Computed values

| Compound | Symmetry | System | Functional | Remark | Isotropic ¹³⁹La hyperfine coupling a [MHz] | Axial ¹³⁹La hyperfine coupling b (A∥ = a + 2b) [MHz] |
|---|---|---|---|---|---|---|
| hexagonal La2O3 | P-3m1 | Si on La's site next to a vacancy of La, charge -1, spin 1/2, about C1 symmetry, nucleus: La with 7 O at 2.37 to 3.04 Å, 3.04 Å from the atom with the most spin | r2SCAN on HSE06 geometries | this charge is never the stable one; the isotropic part lacks core polarization | -0.38 | 1.86 |